{"compound": "α-cristobalite SiO2(101) with 4.9 Q³ silanols per nm²", "system": "MoO2Cl2 adsorbed on a full inhibitor layer of (dimethylamino)trimethylsilane (bound by SiMe3(NMe2) + H* → SiC3H9* + C2H7N; 2.5 per nm²), less one molecule per cell,, 1.63 nm² cell", "method": "r2SCAN+rVV10", "remark": "not checked against measurements", "ΔE_ads for the molecularly adsorbed state (negative = stable) [eV]": -0.77}
{"compound": "amorphous Si3N4 with 4.3 NH2 and 4.3 NH per nm²", "system": "(benzene)(1,3-cyclohexadiene)ruthenium adsorbed on a full inhibitor layer of acetylacetone (enol) (bound by Hacac + NH2* → C5H7O2* + NH3; 3.4 per nm²), less one molecule per cell,, 1.16 nm² cell", "method": "rev-vdW-DF2//r2SCAN+rVV10", "remark": "not checked against measurements; one patch of a glass that a learned potential made; the slab has a lower form", "ΔE_ads for the molecularly adsorbed state (negative = stable) [eV]": -0.55}
{"compound": "bare Ru(0001)", "system": "MoO2Cl2 adsorbed on a full inhibitor layer of ethanol (bound by EtOH → C2H5O* + ½ H2; 5.7 per nm²), 1.57 nm² cell", "method": "rev-vdW-DF2//r2SCAN+rVV10", "remark": "not checked against measurements; the adsorbed precursor is ionized, so this holds only at about one per cell", "ΔE_ads for the molecularly adsorbed state (negative = stable) [eV]": -0.64}
{"compound": "clean (110) surface of tungsten", "system": "bis(ethylcyclopentadienyl)ruthenium adsorbed on a full inhibitor layer of butanal (bound by butanal → C4H7O* + ½ H2; 4.0 per nm²), 1.48 nm² cell", "method": "rev-vdW-DF2//r2SCAN+rVV10", "remark": "not checked against measurements", "ΔE_ads for the molecularly adsorbed state (negative = stable) [eV]": -0.57}